Within MACE-MPA-0 (machine-learned potential), orthorhombic TiSiO4 (space group Pmn2_1, No. 31) (remark: without LO-TO splitting) is found to have a highest optical phonon frequency at Γ of 864 cm⁻¹.

orthorhombic ordered Sn0.75Si0.25O2 (space group Immm, No. 71) (+2.25% biaxial strain in the (001) plane) was studied in GGA-PBEsol, where its mean atomic volume equals 11.5 Å³ per atom.

hexagonal HfO2 (space group P6_422, No. 181) (at 2 GPa) was studied in GGA-PBE, where its calculated electronic band gap equals 4.57 eV. In experiments on HfO2 (amorphous) at ambient pressure, the band gap is 5.7 eV (electron energy loss spectroscopy).

Within MACE-MPA-0 (machine-learned potential), trigonal ZnCdMgO3 (space group P3m1, No. 156) (-0.5% biaxial strain in the (0001) plane) is found to have a mean atomic volume of 13.7 Å³ per atom.